At the CCSD(T)//ωB97X-D3(BJ) level, the vapor-phase ligand metathesis of SiHCl$_{3}$ with SiH(CH$_{3}$)$_{3}$ giving SiH$_{2}$Cl$_{2}$ and SiCl(CH$_{3}$)$_{3}$ (remark: not checked against measurements) shows an enthalpic barrier at 298 K from infinitely separated reactants along the singlet reaction path of 166.7 kJ mol⁻¹.

At the ωB97M(2)//PBE0-D3(BJ) level, the gas-phase reaction Sn(nPr)4 → SnH(nPr)3 + propene (remark: not checked against measurements) shows a single-step enthalpy barrier at 298 K of 305.7 kJ mol⁻¹.

According to ωB97M-V//ωB97X-D3(BJ), the gas-phase reaction WF6 + C6H5OH → W(OC6H5)F5 + HF (second reactant: a molecular model of a phenolic hydroxyl; surface modeled: an oxidised carbon mask, or a resist) (remark: not checked against measurements) has an enthalpic barrier at 298 K from infinitely separated reactants along the singlet reaction path of 68.6 kJ mol⁻¹.

According to r2SCAN-D4//ωB97X-D3(BJ), the gas-phase ligand exchange Ni(CH2CHCH2)Cp + SiH3N(CH3)2 → Ni(N(CH3)2)Cp + SiH3CH2CHCH2 (remark: not checked against measurements) has a transition-state enthalpy relative to the separated reactants at 298 K for the triplet pathway of 137.7 kJ mol⁻¹.

At the PW6B95-D3(BJ)//ωB97X-D3(BJ) level, the gas-phase reaction between SiH$_{2}$(CH$_{3}$)$_{2}$ and OH yielding SiH$_{2}$(CH$_{2}$)(CH$_{3}$) and H$_{2}$O by abstraction (remark: the same calculation in ωB97M-V missed its lab check on activation energies) shows an activation enthalpy at 298 K relative to the separated reactants on the doublet surface of -6.1 kJ mol⁻¹.

According to ωB97M(2)//PBE0-D3(BJ), the gas-phase reaction Ta(NtBu)(NEt2)3 + NH3 → Ta(NtBu)(NH2)(NEt2)2 + HNEt2 (remark: not checked against measurements; the barrier from the reactants' complex may be much higher) has a one-step enthalpic barrier at 298 K, measured from the isolated reactants of 31.7 kJ mol⁻¹.

According to ωB97M(2)//PBE0-D3(BJ), the gas-phase reaction Ba(NMe2)2 → BaH(NMe2) + MeN=CH2 (remark: not checked against measurements; the saddle lies below the separated products) has a single-step enthalpy barrier at 298 K of 105.6 kJ mol⁻¹.

According to PBE0-D3(BJ)//ωB97X-D3(BJ), the gas-phase reaction between ZrF$_{4}$ and SiH$_{3}$ yielding ZrF$_{3}$ and SiH$_{3}$F by abstraction (remark: the same calculation in ωB97M-V missed its lab check on activation energies; the saddle lies below the separated products) has an activation enthalpy at 298 K relative to the separated reactants on the doublet surface of 30.4 kJ mol⁻¹.

According to r2SCAN-D4//PBE0-D3(BJ), the gas-phase reaction Rh(iPr-amd)(cod) + NH3 → Rh(NH2)(cod) + HiPr-amd (cod: 1,5-cyclooctadiene, iPr-amd: N,N'-diisopropylacetamidinato) (remark: not checked against measurements; the saddle lies below the separated products; the barrier from the reactants' complex may be much higher) has a one-step enthalpic barrier at 298 K, measured from the isolated reactants of -3.9 kJ mol⁻¹.

At the ωB97M-V//PBE0-D3(BJ) level, the gas-phase reaction Ti(tBu)4 → TiH(tBu)3 + Me2C=CH2 (remark: not checked against measurements) shows a single-step enthalpy barrier at 298 K of 165.4 kJ mol⁻¹, a Gibbs free energy of activation at 298 K and 1 bar (one step) of 162 kJ mol⁻¹, a Gibbs free energy of activation at 500 K and 1 bar (one step) of 161 kJ mol⁻¹ and a Gibbs free energy of activation at 700 K and 1 bar (one step) of 162 kJ mol⁻¹.

At the ωB97M-V//ωB97X-D3(BJ) level, the gas-phase oxidative addition RhCl(PF3) + CH4 → RhH(CH3)Cl(PF3) (remark: this method missed its lab check on activation energies) shows an enthalpic barrier at 298 K from infinitely separated reactants along the singlet reaction path of 12.2 kJ mol⁻¹.

At the r2SCAN-D4//ωB97X-D3(BJ) level, RhCl(CO) + SiH$_{4}$ → RhH(SiH$_{3}$)Cl(CO) (gas phase, oxidative addition) (remark: the same calculation in ωB97M-V missed its lab check on activation energies) shows a transition-state enthalpy relative to the separated reactants at 298 K for the triplet pathway of 8.0 kJ mol⁻¹.

According to CCSD(T)//PBE0-D3(BJ), the gas-phase reaction NbF5 + H2 → NbHF4 + HF (remark: not checked against measurements) has a one-step enthalpic barrier at 298 K, measured from the isolated reactants of 152.0 kJ mol⁻¹.

According to PW6B95-D3(BJ)//ωB97X-D3(BJ), the gas-phase oxidative addition Ir(C2H4)Cp + NH3 → IrH(C2H4)(NH2)Cp (remark: the same calculation in ωB97M-V missed its lab check on activation energies) has an enthalpic barrier at 298 K from infinitely separated reactants along the singlet reaction path of 0.8 kJ mol⁻¹.

At the PBE0-D3(BJ)//ωB97X-D3(BJ) level, the gas-phase oxygen atom transfer reaction CrO$_{2}$Cl$_{2}$ + CO → CrOCl$_{2}$ + CO$_{2}$ (remark: the same calculation in ωB97M-V missed its lab check on activation energies; spin-contaminated) shows an enthalpic barrier at 298 K from infinitely separated reactants along the singlet reaction path of 62.7 kJ mol⁻¹.

At the ωB97M-V//PBE0-D3(BJ) level, the gas-phase reaction W(NEt2)6 → W(NHEt)(NEt2)5 + C2H4 (remark: not checked against measurements) shows a single-step enthalpy barrier at 298 K of 272.2 kJ mol⁻¹, a Gibbs free energy of activation at 298 K and 1 bar (one step) of 274 kJ mol⁻¹, a Gibbs free energy of activation at 500 K and 1 bar (one step) of 272 kJ mol⁻¹ and a Gibbs free energy of activation at 700 K and 1 bar (one step) of 270 kJ mol⁻¹.

At the PBE0-D3(BJ) level, the gas-phase reaction SiHMe3 + HF → SiHMe2F + CH4 (remark: not checked against measurements; the barrier from the reactants' complex may be much higher) shows a one-step enthalpic barrier at 298 K, measured from the isolated reactants of 139.7 kJ mol⁻¹ and a single-step activation entropy from isolated reactants at T = 298 K, p = 1 bar of -136 J/(mol K).

At the ωB97M-V//PBE0-D3(BJ) level, the gas-phase reaction Pd(hfac)2 + HF → PdF(hfac) + Hhfac (hfac: hexafluoroacetylacetonato) (remark: not checked against measurements; the saddle lies below the separated products; the barrier from the reactants' complex may be much higher) shows a one-step enthalpic barrier at 298 K, measured from the isolated reactants of 63.9 kJ mol⁻¹, a Gibbs free energy of activation at 298 K and 1 bar (one step, relative to separated reactants) of 101 kJ mol⁻¹, a Gibbs free energy of activation at 500 K and 1 bar (one step, relative to separated reactants) of 127 kJ mol⁻¹ and a Gibbs free energy of activation at 700 K and 1 bar (one step, relative to separated reactants) of 154 kJ mol⁻¹.

According to PBE0-D3(BJ)//ωB97X-D3(BJ), IrCl(CO)$_{3}$ + Si$_{2}$H$_{6}$ → Ir(SiH$_{3}$)$_{2}$Cl(CO)$_{3}$ (gas phase, oxidative addition) (remark: the same calculation in ωB97M-V missed its lab check on activation energies) has an enthalpic barrier at 298 K from infinitely separated reactants along the singlet reaction path of 33.7 kJ mol⁻¹.

At the CCSD(T)//ωB97X-D3(BJ) level, the gas-phase ligand exchange AlF3 + SiCl4 → AlClF2 + SiCl3F (remark: not checked against measurements) shows an enthalpic barrier at 298 K from infinitely separated reactants along the singlet reaction path of 13.6 kJ mol⁻¹.

According to ωB97M-V//PBE0-D3(BJ), the gas-phase reaction SiH2(NEt2)2 + NH3 → SiH(NH2)(NEt2)2 + H2 (remark: not checked against measurements; the barrier from the reactants' complex may be much higher) has a one-step enthalpic barrier at 298 K, measured from the isolated reactants of 137.8 kJ mol⁻¹, a Gibbs free energy of activation at 298 K and 1 bar (one step, relative to separated reactants) of 190 kJ mol⁻¹, a Gibbs free energy of activation at 500 K and 1 bar (one step, relative to separated reactants) of 226 kJ mol⁻¹ and a Gibbs free energy of activation at 700 K and 1 bar (one step, relative to separated reactants) of 260 kJ mol⁻¹.

At the PW6B95-D3(BJ)//ωB97X-D3(BJ) level, the homogeneous gas-phase silylation step CuCl + Si$_{2}$Cl$_{6}$ → Cu(SiCl$_{3}$) + SiCl$_{4}$ (remark: not checked against measurements) shows an enthalpic barrier at 298 K from infinitely separated reactants along the singlet reaction path of -12.8 kJ mol⁻¹.

According to r2SCAN-D4//ωB97X-D3(BJ), the gas-phase ligand exchange PtF6 + AlCl3 → PtClF5 + AlCl2F (remark: not checked against measurements; strong spin-orbit coupling is left out) has a transition-state enthalpy relative to the separated reactants at 298 K for the triplet pathway of -89.0 kJ mol⁻¹.

At the ωB97M-V//ωB97X-D3(BJ) level, the gas-phase ligand exchange Ni(CH2CHCH2)Cp + Zn(C2H5)2 → Ni(C2H5)Cp + Zn(CH2CHCH2)(C2H5) (remark: not checked against measurements; the saddle lies below the separated products) shows an enthalpic barrier at 298 K from infinitely separated reactants along the singlet reaction path of 8.3 kJ mol⁻¹.